Simulation summary

1. Pt3AuSb8 (R-3): r2SCAN mean atomic volume 23.6 A^3/atom
2. ScAgIn2 (P4/mmm): r2SCAN resistivity–mean free path product along the worst axis 12.3 ×10⁻¹⁶ Ω m²